First-principles data

Formula & Case & Method & Clamped-ion elastic modulus C33 [GPa] \\
\hline
Hf$_{0.5}$Zr$_{0.5}$O$_{2}$:(Al,P) in the polar Pca2₁ phase, on 6.25% and 6.25% of cation sites respectively & stress-free, one Hf$_{14}$Zr$_{14}$Al$_{2}$P$_{2}$O$_{64}$ SQS, monodomain, 1 = long axis, 3 = polarization direction with fluorite as the nonpolar reference & r2SCAN+rVV10 & 429 \\